Q: What does r²SCAN+rVV10 give for the etch step (*CH2)(*O)2SiF + HF(g) + H2O(g) → (*CH2)(*O)SiF2 + *OH + H2O(g) (HF breaking the Si-O back bond, with H2O as the proton's relay; CH2 in place of one of the site's O neighbours) on (101)-oriented α-cristobalite SiO2 with 4.9 single surface silanol groups per square nanometer (in-plane cell area of 1.63 nm²)?
A: The equilibrium length of the product's new Si-F bond is 1.61 Å and the equilibrium length of the product's new O-H bond is 0.97 Å.

Q: What does r2SCAN give for an O atom (bonded to 1 In, 1 Ga and 1 Zn; 2.08 Å from the defect) at an O vacancy (charge +2; the missing O was bonded to 1 In, 1 Ga and 1 Zn; nearest metals Ga at 2.3 Å, Zn at 2.4 Å, In at 2.5 Å, Ga at 2.7 Å and Zn at 3.2 Å) in amorphous In-Ga-Zn oxide (In:Ga:Zn = 1:3:6) (remark: not checked against measurements; a learned potential made the glass; without the cell's charged background, about 0.2 eV higher per unit of positive charge; with the core hole its sign may differ)?
A: The initial-state ΔBE(O 1s) vs. the O mean in the defect-free film is 0.15 eV and the initial-state contribution to the O 1s binding energy shift, referenced to the same atom with no defect present is 0.66 eV.

Q: What does PBEsol give for wurtzite AlN with Ca on 8.33% of the cation sites and Ti on 8.33% of the cation sites ((0001) film at -1% biaxial strain, one quasi-random Al40Ca4Ti4N48 cell, single domain) (remark: the same calculation in r2SCAN+rVV10 missed its lab check)?
A: The piezoelectric strain coefficient d33,f of a clamped thin film, normal to the film plane is 5.22 pm/V.

Q: What does HISS give for near-interfacial V_O defect containing 2 added H atoms, a-Al2O3 on a-In3GaZn2O8 (within non-crystalline In3GaZn2O8, 0.4 Å from interface no. 1) (remark: one site in one model; a lower structure may be missing; the passivant doesn't stay bonded at the defect; not checked against measurements)?
A: The binding energy of 2 H relative to free atoms (positive = bound), with the Fermi level at the valence band maximum of amorphous In3GaZn2O8 is 11.15 eV and the energy required to remove 2 H as free atoms, with EF at the mid-gap of amorphous In3GaZn2O8 is 7.96 eV.

Task: estimate the HSE06 result for H interstitial defect in a low-density amorphous InGaZnO4 network (5.24 g cm⁻³) (site-averaged value) (remark: a learned potential made the glass; not checked against measurements; some of its traps are shallow in r2SCAN, and may ionise in a larger cell).
Answer: energy of a hydroxyl group with two neighbouring trapped electrons, referenced to the hydride (net charge -1) -0.64 eV

Task: estimate the r2SCAN result for the F_O defect in a-In-Zn-O (In/Zn = 1/1) (charge -1, as a fluoride ion, with two electrons trapped near it, with F bonded to Zn at 2.15 Å, In at 2.16 Å, In at 2.26 Å) (remark: a learned potential made the glass; in a larger cell the conduction band may take its electrons).
Answer: highest harmonic vibrational frequency of the defect atoms (host fixed) 393 cm^-1 and Bader charge of that F -0.82 e

Task: estimate the r²SCAN+rVV10 result for the reaction O-H* + SiH3(NiPr2) → O-SiH3* + HNiPr2 (first ligand exchange) on OH-functionalized Si(100)-(2×1) with one OH/H pair on each dimer, identically oriented throughout the row (simulation cell of area 1.18 nm²).
Answer: equilibrium length of the product's newly created Si-O bond 1.63 Å

Task: estimate the r2SCAN result for Ru in #194 (under uniaxial tension along [0001], all other stress components relaxed).
Answer: length of the most stretched Ru–Ru bond at 0% tensile strain 2.641 Å, length of the most stretched Ru–Ru bond at 1% tensile strain 2.656 Å, length of the most stretched Ru–Ru bond at 2.5% tensile strain 2.679 Å and length of the most stretched Ru–Ru bond at 5% tensile strain 2.719 Å